## Sn3N4 (P31c), neutral N vacancy (site 2 of 4), 28-atom cell, N-rich
DFT (PBE) results
remark: doubtful: it includes the strain energy of another functional's geometry
ΔE<sub>f</sub>: 0.92 eV

## hexagonal molybdenum phosphide(11-20) surface, 4.8 Å slab
optB88-vdW results
remark: doubtful
average DOS within approximately ±0.2 eV of the Fermi level: 0.412 states/eV per atom

## ordered YTa<sub>0.5</sub>Nb<sub>0.5</sub>O<sub>4</sub> (C2, #5), La-for-Y substitution (site 2 of 2), 1 in every 4 substituted
DFT (r2SCAN) results
remark: doubtful
energy of substitution: 0.44 eV

## zincblende aluminum arsenide(110) surface (F-43m, #216), 6.1 Å slab
DFT (LDA) results
electron affinity: 5.29 eV
experiment: AlAs (F-43m): electron affinity = 3.5 eV (300 K)

## ordered Hg<sub>0.5</sub>Zn<sub>0.5</sub>S(11-20) surface (P3m1, #156), 5.9 Å slab
DFT (PBE) results
electron affinity: 4.11 eV

## trigonal tellurium, neutral O in an interstitial position, 27-atom supercell at +1% equibiaxial strain parallel to (0001), pure elements as reservoirs
PBE+D3(BJ) results
remark: doubtful
ΔE<sub>f</sub>: -0.52 eV

## Pd2TeSe3 (Pc), neutral Pd vacancy (next to 4 Se and 2 Te), 24-atom cell, from the pure elements
DFT (PBE) results
remark: doubtful: it includes the strain energy of another functional's geometry
ΔE<sub>f</sub>: 0.57 eV

## TaVO<sub>5</sub>(010) surface (P2<sub>1</sub>/m, #11), 7.5 Å slab
DFT (r2SCAN) results
VBM depth below vacuum: 6.95 eV

## NaBiS2 (R-3m), (11-20) surface, 6.1 Å film
DFT (PBE) results
surface energy σ: 0.61 J m⁻²

## nickel(II) oxide (NiO) (P4<sub>2</sub>/mmc, #131), (101) face, 9.7 Å slab
rigid-ion Morse (force field) results
surface energy σ: 0.91 J m⁻²

## ordered Sn<sub>0.2</sub>Si<sub>0.8</sub>C (R3m, #160), B-for-C substitution (site 3 of 5), 1 in every 20 substituted
DFT (LDA) results
a-axis lattice constant: 3.160 Å
c: 39.22 Å
mean distance between the dopant and its 3 nearest neighbours: 1.947 Å
change in cell volume per atom: 0.600 %

## zinc(II) selenide (ZnSe) (P4/nmm, #129), two-dimensional crystal, 4-layer
HSE06@PBE results
VBM depth below vacuum: 6.28 eV
experiment: ZnSe (F-43m): ionisation energy = 6.82 eV (vacuum-cleaved surface)

## Hf<sub>2</sub>RuNi (P4/mmm, #123)
DFT (PBE) results
volume: 16.6 Å³ per atom

## TiSnS<sub>3</sub>Se (P3m1, #156), neutral S vacancy (site 3 of 3), 24-atom host supercell
PBE+D3(BJ) results
M<sub>tot</sub> per cell: 1.937 μ_B
maximum atom-resolved spin moment: 0.429 μ_B

## Cd<sub>6</sub>S<sub>3</sub>TeSe<sub>2</sub> (P31m, #157)
PET-OMat-S+D3(BJ) (machine-learned potential) results
volume: 27.8 Å³ per atom

## ordered Cd<sub>0.5</sub>Zn<sub>0.5</sub>S(11-20) surface (R3m, #160), 3.9 Å slab
PW91 results
surface energy σ: 0.36 J m⁻²